DFT results

aqueous cleavage of the Hf-O bond of Hf(OH)3-OTi(OH)3 (a cluster model of doped or mixed HfO2) by F⁻, 3 added explicit waters, c(etchant) = 1 mol/L, via initial addition of the new group to the metal by ωB97M-V/SMD//B3LYP-D4 (remark: this method missed its lab check; includes the metal's uptake of water; the metal may hold too few waters; forms with a further bridge, which can be much lower, were left out) → complexation free energy at 25 °C (reactant complex minus separated reactants) -55.9 kJ/mol, first transition-state free energy referenced to the reactants at infinite separation (hafnium–fluorine bond formation, 25 °C) -7.4 kJ/mol, Gibbs free energy of the first intermediate (bond intact, new non-water ligand on the metal) relative to the separated reactants at 25 °C -76.6 kJ/mol, TS2 free energy referenced to the free reactants (H-transfer step, T = 25 °C) -23.3 kJ/mol, second-intermediate free energy referenced to the free reactants (bond not yet broken, entering group other than water bonded to the metal, 25 °C) -57.8 kJ/mol, Gibbs free energy of TS3 (Hf-O bond cleavage) relative to the separated reactants at 25 °C -13.2 kJ/mol
indium gallium zinc oxide InGaZnO₄ in P2/m, no. 10, Li–vacancy defect pair (Li_Zn–V_O), ordered cations, at the O site with nearest neighbours 3 In + 1 Zn (d_avg = 2.12 Å), spin moment 1 μB in the 0 charge state and 0 μB in the -1 charge state by DD-r2SCAN (remark: one charge is never the lowest (negative U); such values missed their lab check) → luminescence band width at 0 K for capture of a hole by the defect with charge -1 0.45 eV
c-Si, Au–In defect pair (Au_Si–In_Si), spin-polarized, total moment 2 μB at charge state 0 and 1 μB at charge state -1 by HSE06 (remark: the spin is unsure) → (-/0) CTL above the VBM 0.64 eV, (-/0) CTL below the CBM 0.50 eV
single Ir adatom on the Co(101̄0) surface by transition-state theory on RPBE (remark: the same calculation in r2SCAN+rVV10 missed its lab check on barriers) → single-path hopping rate in the most favourable direction at 25 °C 8.5e+10 s⁻¹